Computed values

O diffusion along the Σ9 (114)[1-10] symmetric tilt grain boundary in bcc Nb; PBEsol (remark: the same calculation in r2SCAN missed its lab check); ΔE_seg (reference: most stable solute site in bulk Nb, negative = segregation favored): 0.01 eV